Computed values

Formula, Symmetry, System, Functional, Remark, Result, experiment
fcc nickel, -, -, PBEsol, -, density of states within about 0.2 eV of the Fermi energy 1.632 states/eV per atom; average Fermi velocity 2.877 10⁵ m/s; spin polarisation near the Fermi level -79.20 %; G_Hill 104.2 GPa; polycrystalline Young's modulus (Hill) 270.9 GPa; elastic constant C11 310.7 GPa, "shear modulus 73 GPa, Young's modulus 207 GPa, C11 247 GPa (fcc)"
NbMoNi₄Al₂, #123, +1.5% [001]/[100] shear strain, PBEsol, -, density of states within about 0.2 eV of the Fermi energy 0.607 states/eV per atom; strain energy Es 0.921 meV per atom; σ_shear 1.549 GPa, -
titanium monosilicide, #65, "(001) in-plane biaxial strain of +3%, no out-of-plane cell relaxation", r2SCAN, -, "density of states within about 0.2 eV of the Fermi energy 0.548 states/eV per atom; strain energy Es 22.66 meV per atom; average in-plane normal stress (+ tensile, − compressive) 7.911 GPa", -
LaRu₃Si₂, #191, +1% isotropic strain within the (10-10) plane, PBEsol, -, "density of states within about 0.2 eV of the Fermi energy 0.953 states/eV per atom; strain energy Es 3.228 meV per atom; average in-plane normal stress (+ tensile, − compressive) 3.005 GPa", -
Ni2Ge, P63/mmc, -, LDA, -, density of states within about 0.2 eV of the Fermi energy 0.643 states/eV per atom, -
Sr₂TiRuO₆, #87, +1.2% isotropic strain within the (001) plane, PBE, -, "density of states within about 0.2 eV of the Fermi energy 0.238 states/eV per atom; spin polarisation near the Fermi level -86.56 %; max. atomic spin moment ms 1.063 Bohr magnetons; strain energy Es 3.177 meV per atom; average in-plane normal stress (+ tensile, − compressive) 3.593 GPa", -
V3NbC4, P4/mmm, -, PBE, -, density of states within about 0.2 eV of the Fermi energy 0.555 states/eV per atom, -
ordered ZrGe₀.₅Si₁.₅, #5, -, r2SCAN, -, density of states within about 0.2 eV of the Fermi energy 0.305 states/eV per atom, -
NiAs-type titanium monosulfide, -, +1% strain applied along the [0001] axis, LDA, -, density of states within about 0.2 eV of the Fermi energy 0.544 states/eV per atom; average Fermi velocity 2.807 10⁵ m/s; strain energy Es 1.038 meV per atom; uniaxial stress (tension positive) 2.691 GPa, -
LuNi2P2C, I4/mmm, -, PBE, -, density of states within about 0.2 eV of the Fermi energy 0.511 states/eV per atom; isotropically averaged Drude plasma energy 4.397 eV; Drude ħω_p (ab-plane component) 4.593 eV; intraband plasma frequency ωp (E ∥ c) 3.975 eV; direction-averaged ρλ 11.89 10⁻¹⁶ Ω m²; resistivity–mean free path product in the basal plane 11.48 10⁻¹⁶ Ω m², -
Pb₄SiC₃, #156, -, r²SCAN+rVV10, -, density of states within about 0.2 eV of the Fermi energy 0.293 states/eV per atom, -
Cu₂AgSn, #225, +0.75% isotropic strain within the (001) plane, WC, -, "density of states within about 0.2 eV of the Fermi energy 0.212 states/eV per atom; average Fermi velocity 12.46 10⁵ m/s; strain energy Es 0.165 meV per atom; average in-plane normal stress (+ tensile, − compressive) 0.292 GPa", -
AuAg, #187, -, PBE, doubtful, density of states within about 0.2 eV of the Fermi energy 0.304 states/eV per atom, -
corundum-type titanium(III) oxide, #167, "(0001) in-plane biaxial strain of +3%, no out-of-plane cell relaxation", WC, doubtful, density of states within about 0.2 eV of the Fermi energy 0.377 states/eV per atom, -
silicon carbide, #44, -, r²SCAN+D3(BJ), doubtful, density of states within about 0.2 eV of the Fermi energy 0.242 states/eV per atom, -
MoReS₂Se₂, #187, +1.5% isotropic strain within the (0001) plane, rev-vdW-DF2, -, "density of states within about 0.2 eV of the Fermi energy 0.499 states/eV per atom; strain energy Es 4.229 meV per atom; average in-plane normal stress (+ tensile, − compressive) 2.261 GPa", -
InHgO, P4/mmm, on the lattice of InNaO, MS2, -, density of states within about 0.2 eV of the Fermi energy 0.353 states/eV per atom, -
GeSiCSn, Pmm2, at 4 GPa, r2SCAN, -, density of states within about 0.2 eV of the Fermi energy 0.245 states/eV per atom; average Fermi velocity 8.913 10⁵ m/s, -
Cu₇In₃, #5, +1% strain applied along the [010] axis, PBE, -, density of states within about 0.2 eV of the Fermi energy 0.269 states/eV per atom; strain energy Es 0.192 meV per atom, -
ordered GaSb₀.₇₅As₀.₂₅, #215, -1% strain applied along the [001] axis, PBEsol, -, density of states within about 0.2 eV of the Fermi energy 0.020 states/eV per atom; strain energy Es 0.541 meV per atom; uniaxial stress (tension positive) -0.588 GPa, -
β-indium(III) selenide, -, "(0001) in-plane biaxial strain of +3%, no out-of-plane cell relaxation", PBE+D3(BJ), doubtful, density of states within about 0.2 eV of the Fermi energy 0.105 states/eV per atom, -
Fe₂Co₃Ni₃, #115, "(001) in-plane biaxial strain of +1%, no out-of-plane cell relaxation", LDA, -, "density of states within about 0.2 eV of the Fermi energy 0.829 states/eV per atom; spin polarisation near the Fermi level -36.11 %; max. atomic spin moment ms 2.604 Bohr magnetons; strain energy Es 3.072 meV per atom; average in-plane normal stress (+ tensile, − compressive) 5.041 GPa", -
AgCuNiSn, #31, -, LDA, -, density of states within about 0.2 eV of the Fermi energy 0.396 states/eV per atom, -
B2 MgRh, -, -, PBE, -, density of states within about 0.2 eV of the Fermi energy 0.595 states/eV per atom; average Fermi velocity 6.196 10⁵ m/s, -